DFT results

r²SCAN+rVV10 run on HgC4N3H5Cl2 (P21/m) finished: band gap pressure coefficient = 6.8 meV/GPa, calculated hydrostatic deformation potential of the gap (dE_g/dlnV) = -0.11 eV, calculated slope of the minimum direct gap vs. ln(V/V0) = -0.11 eV, bulk modulus of elasticity = 16.8 GPa
r²SCAN+U run on CaFe3O5 (#63) finished: shear modulus = 80.2 GPa, Young's modulus E = 208 GPa, Poisson ratio = 0.30, density = 4.95 g cm⁻³, bulk modulus of elasticity = 169 GPa, elastic anisotropy index Aᵁ = 0.07
r2SCAN run on Mg4AuIn3 (#123) finished: bare conduction-electron plasma energy Ep = 8.59 eV, minimum unscreened plasma energy over polarizations = 7.66 eV, lowest bulk plasmon energy = 11.13 eV, plasmonic quality factor −ε1/ε2 at 633 nm = 1.7, total solar absorptance of an opaque surface = 14 %, daylight transmission at 10 nm thickness = 21 %
r2SCAN run on SrY2Rh9 (R-3m) finished: ρλ along the worst axis = 14.5 ×10⁻¹⁶ Ω m²
r²SCAN+U run on RbRa2Fe2F9 (#1) finished: enthalpy of formation = -3.29 eV per atom
r2SCAN run on Hf4MoIn3 (P4/mmm) finished: calculated SOC-corrected band gap = 0.00 eV
r²SCAN+rVV10 shifted to the HSE06 gap run on C15H14N2OS (#2) finished: RI at 589 nm (vibration direction 45° from a) = 1.74, n (λ = 589 nm, E at 43° to c) = 1.92, refractive index at 589 nm in a direction 46° from the b axis = 1.98
r2SCAN run on CrMnNi4Sn2 (#166) finished: Cr atomic magnetic moment μ(Cr) = 3.29 Bohr magnetons, Mn atomic magnetic moment μ(Mn) = 3.81 Bohr magnetons
r2SCAN run on RuPt4 (#87) finished: dNN(Pt–Pt) = 2.74 Å, nearest-neighbour Ru–Pt distance = 2.75 Å
r2SCAN run on Ca3Zn3Al2 (#62) finished: ⟨q_Bader⟩(Ca) = 1.34 e, ⟨q_Bader⟩(Zn) = -1.46 e, ⟨q_Bader⟩(Al) = 0.19 e
r2SCAN run on Sc4PdCu2In (#166) finished: ⟨q_Bader⟩(Sc) = 1.50 e, ⟨q_Bader⟩(Pd) = -2.08 e, ⟨q_Bader⟩(Cu) = -1.27 e, ⟨q_Bader⟩(In) = -1.36 e
r²SCAN + spin-orbit coupling run on LaSnF5 (C2/c) finished: VB spin splitting = 0.00 meV, linear-in-k valence-band spin-splitting parameter = 0.00 eV Å, energy separation of the spin-split conduction bands = 0.00 meV, k-linear conduction-band spin-splitting coefficient = 0.00 eV Å